r²SCAN gives GaRu4Ti5 (space group P4/mmm, tetragonal) a Ga 4p electron count per atom (filled states) of 2.5 and a mean energy of the filled gallium 4p states measured from the Fermi level of -3.52 eV.
r²SCAN gives Pd2Pt5V (space group Pbam, orthorhombic) a magnitude of the V spin magnetic moment with spin-orbit coupling of 1.19 μ_B and a total spin moment M_spin with spin–orbit coupling (SOC) of 0.88 μB per formula unit.
r2SCAN shifted to the HSE06 gap predicts that α-strontium pyrovanadate (space group P-1, triclinic) has a refractive index (589 nm, 38° from c) of 1.95, a refractive index for 589 nm light polarised at an angle of 45° to the a-axis of 1.98 and a refractive index for 589 nm light polarised at an angle of 51° to the a-axis of 2.01.
HSE predicts that HKNO2P (space group R-3, rhombohedral) has a theoretical smallest valence-to-conduction band separation at the same k-point of 7.17 eV and a theoretical band gap with SOC of 7.14 eV.
r²SCAN predicts that the 119Sn Mössbauer resonance in Ca8Ge2Sn (space group C2/m, monoclinic) has a Sn isomer shift relative to CaSnO3 or SnO2 of 2.01 mm/s, a quadrupole splitting (QS) at the Sn site of 1.13 mm/s, an EFG tensor eigenvalue Vzz for Sn of 11.9 ×10²¹ V/m² and a Sn-site field-gradient asymmetry parameter of 0.99.
r²SCAN predicts that AuBi6O12 (space group R-3, rhombohedral) has a plasma frequency of 0.79 eV, a √⟨v_F²⟩ of 0.96 ×10⁵ m/s, a resistivity–mean free path product (ρλ) of 82.0 ×10⁻¹⁶ Ω m², a min. plasma freq. of 0.76 eV, a maximum plasma frequency of 0.81 eV and a ρλ product along the best axis of 79.4 ×10⁻¹⁶ Ω m².
r2SCAN+U predicts that CuO7P2Pb (space group P21/c, monoclinic) has an avg. Bader charge (Pb) of 1.58 e, an avg. Bader charge (Cu) of 1.33 e, an avg. Bader charge (P) of 3.87 e and an avg. Bader charge (O) of -1.52 e.
r²SCAN gives AlBaGa (space group Cm, monoclinic) a g(EF) of 0.46 per eV per atom.
r2SCAN shifted to the HSE06 gap predicts that B4O7Tl2 (space group P-1, triclinic) has a refractive index extrapolated to infinite wavelength of 1.84, an electronic contribution to the dielectric constant of 3.37, a n(589 nm) of 1.88, a long-wavelength birefringence of 0.070, a 589 nm birefringence of 0.075 and a νd of 27.
r²SCAN gives CrRuV2 (space group P4/mmm, tetragonal) a modulus of rigidity of 110 GPa, a Young's modulus of elasticity of 270 GPa, a Poisson's coefficient ν of 0.23, a volumetric mass density of 8.20 g/cm³, an inverse volume compressibility of 169 GPa and a Ranganathan–Ostoja-Starzewski anisotropy index of 0.28.
r2SCAN+U predicts that Ca2FeAl2Si3O13 (space group P21/m) has an effective mass of holes at 10° to the a-axis of 23 m_0 and an effective hole mass along a direction tilted 10° from the normal to the a–b plane of 34 m_0.
r²SCAN gives Pt3SbY (space group I4mm, tetragonal) an absorption cross section per unit volume of a small sphere in water from 400 to 700 nm of 14 μm²/μm³ and an absorption cross section per unit volume of a small sphere in water from 700 to 1350 nm of 4.2 μm²/μm³.
r²SCAN gives GaIn4Sn2 (space group R-3m, rhombohedral) an average QTAIM atomic volume of In of 26.8 Å³, an average QTAIM atomic volume of Ga of 23.0 Å³ and an average QTAIM atomic volume of Sn of 30.3 Å³.
r²SCAN predicts that LaAgTiO4 (space group P4/nmm) has an EFG tensor eigenvalue Vzz for Ag of -1.59 ×10²¹ V/m², an Ag-site field-gradient asymmetry parameter of 0.00, an EFG tensor eigenvalue Vzz for La of -13.0 ×10²¹ V/m², a La-site field-gradient asymmetry parameter of 0.00, an absolute value of eQV_zz/h at the lanthanum nucleus of 64.6 MHz and a highest La NQR frequency of 13.9 MHz.
r2SCAN+rVV10 gives RbTl2PaSe4 (space group P2/m) a V/N of 32.1 Å³ per atom.
r2SCAN+rVV10 gives Br6LiTcTl (space group P-31c, trigonal) an absolute value of eQV_zz/h at the bromine nucleus of 243 MHz and a highest Br NQR frequency of 123 MHz.